Simulation summary

We ran r2SCAN+rVV10 on the (10-12) surface of Sr2AgHgSnBi [P3m1] (remark: perhaps lowered by a distortion) and found that its surface formation energy is 0.8 J/m^2. When a (100) slab of tetragonal FeAg [P4/mmm] is calculated with r²SCAN, the surface formation energy is 1.4 J/m^2. We ran r2SCAN+rVV10 on a (211) slab of barite-type PbCrO4 (without spin polarization) and found that its surface formation energy is 0.4 J/m^2. When the (10-1) surface of β-Ca2SiO4 [P21/c] is calculated with r²SCAN, the surface formation energy is 1.0 J/m^2.